DFT results

Li2YSbTe4 (P2/m, No. 10) by r2SCAN+D3(BJ)-ATM => reciprocal of the direction-averaged inverse hole effective mass 0.237 m0
Mg2AuGa3 intermetallic (Pmm2, No. 25) by GGA-PBEsol => V/N 17.9 Å^3/atom
Ti2ZnN MAX phase, (0001)-plane biaxial strain: +1% by PBEsol+DMFT => calculated band gap E_g 0.00 eV
RhTeS2 (C2/m, No. 12), (001)-plane biaxial strain: +1.6% by r2SCAN+SOC => V/N 21.8 Å^3/atom
Ge2Te3Se (Cm) by optB88-vdW => average DOS within approximately ±0.4 eV of the Fermi level 0.455 states/eV per atom
SrTiPt2Sn intermetallic (I-4m2, No. 119) by rVV10 (remark: doubtful: it includes the strain energy of another functional's geometry) => formation energy per atom -0.74 eV atom⁻¹
NbRuIrCo intermetallic (Pmmm, No. 47), 6 GPa by GGA-PBEsol => min. optical phonon freq. at Γ (imag. as negative) 152.2 cm-1
Ca3CdO4 (calcium cadmium oxide) (Pmmm, No. 47), biaxially strained by -1.5% in the (001) plane, cell otherwise fixed by r²SCAN => total energy per atom referenced to zero strain 5.872 meV atom⁻¹, average in-plane normal stress (+ tensile, − compressive) -4.795 GPa